ZrSnS₂Se₂ [Pm, monoclinic] was studied in PBE+D3(BJ), where its volume equals 23.9 Å³ per atom.